Compound; Space group; Case; Functional; Remark; Result; measured
Tl2LiFeF6; #164; -; PBE+U; -; "elastic constant C11 38.85 GPa; elastic constant C12 20.41 GPa; elastic constant C13 9.53 GPa; elastic constant C33 69.36 GPa; elastic constant C44 -4.76 GPa; largest spin moment on one atom 4.263 μB"; -
Au9In2Sn; #164; -; PET-OMat-S (machine-learned potential); -; "elastic constant C11 89.73 GPa; elastic constant C12 95.00 GPa; elastic constant C13 97.30 GPa; elastic constant C33 88.74 GPa; elastic constant C44 0.70 GPa"; -
fluorite-type Al2Cu; -; -; EAM (force field); -; "elastic constant C11 121.6 GPa; elastic constant C12 83.66 GPa; elastic constant C44 -6.85 GPa"; -
TiWNi3Al3; #160; -; EAM (force field); -; "elastic constant C11 151.9 GPa; elastic constant C12 89.88 GPa; elastic constant C13 63.16 GPa; elastic constant C33 191.2 GPa; elastic constant C44 8.19 GPa"; -
InAgO; #123; -; SevenNet-0 (machine-learned potential); doubtful: it relaxed to a cell whose proportions differ from the given one's by over 8%; "elastic constant C11 98.01 GPa; elastic constant C12 91.77 GPa; elastic constant C13 33.76 GPa; elastic constant C33 152.1 GPa; elastic constant C44 5.79 GPa"; -
VPdGe; #129; -; PET-OMAD-S (machine-learned potential); -; "elastic constant C11 197.2 GPa; elastic constant C12 187.7 GPa; elastic constant C13 107.3 GPa; elastic constant C33 317.8 GPa; elastic constant C44 -37.15 GPa"; -
RuSi2; Fm-3m; on the lattice of CoSi2; MACE-MPA-0 (machine-learned potential); -; "elastic constant C11 195.6 GPa; elastic constant C12 285.9 GPa; elastic constant C44 -5.91 GPa"; -
Cu2Se; #225; on the lattice of Cu2S; SevenNet-l3i5 (machine-learned potential); -; "elastic constant C11 132.4 GPa; elastic constant C12 150.1 GPa; elastic constant C44 7.30 GPa"; -
ZnSiSe3; #161; -; MACE-MPA-0 (machine-learned potential); -; "elastic constant C11 -4.46 GPa; elastic constant C12 121.3 GPa; elastic constant C13 -1.67 GPa; elastic constant C33 36.17 GPa; elastic constant C44 -16.47 GPa"; -
CaF2-type PtAl2; -; -; EAM (force field); -; "elastic constant C11 132.5 GPa; elastic constant C12 112.2 GPa; elastic constant C44 -21.99 GPa"; -
ScTlTe2; #140; -; PET-MAD-S 1.6 (machine-learned potential); doubtful: the cell is unstable against strain in DFT; "elastic constant C11 28.56 GPa; elastic constant C12 11.37 GPa; elastic constant C13 12.93 GPa; elastic constant C33 57.33 GPa; elastic constant C44 -1.20 GPa"; -
rock-salt AgCl; Fm-3m; on the lattice of AgBr; DFT-PBEsol; -; "elastic constant C11 24.91 GPa; elastic constant C12 28.36 GPa; elastic constant C44 8.07 GPa"; unstrained AgCl (Fm-3m): C11 60.1 GPa (single crystal, 293 K, ultrasonic), C12 36.2 GPa (single crystal, 293 K, ultrasonic), C44 6.2 GPa (295 K)